{"formula": "MgZnPt₃Si", "sg": "R3m", "xc": "PET-OMAD-S (machine-learned potential)", "bulk modulus [GPa]": 168}
{"formula": "Ag2GaAlO4", "sg": "I-4", "xc": "DFT (r2SCAN)", "remark": "doubtful: the cell is unstable against strain in DFT", "bulk modulus [GPa]": 122}
{"formula": "NbW3Rh4Ni8", "sg": "I4/mmm", "xc": "DFT (PBEsol)", "bulk modulus [GPa]": 272}
{"formula": "Ti₃Au₄", "sg": "I4/mmm", "xc": "PET-OMat-S (machine-learned potential)", "bulk modulus [GPa]": 142}
{"formula": "Ag₄TiTe₄", "sg": "I4̄2m", "xc": "PET-OMat-S (machine-learned potential)", "bulk modulus [GPa]": 34}
{"formula": "Ir₄BiSb₃Se₄", "sg": "R3", "xc": "PET-MAD-S 1.6 (machine-learned potential)", "bulk modulus [GPa]": 119}
{"formula": "SrO₃", "sg": "Aea2", "xc": "SevenNet-0 (machine-learned potential)", "remark": "doubtful: it relaxed to a cell whose proportions differ from the given one's by over 8%", "bulk modulus [GPa]": 61}
{"formula": "Ba₃Ni₂O₆", "sg": "I4/mmm", "xc": "MACE-MPA-0 (machine-learned potential)", "bulk modulus [GPa]": 86}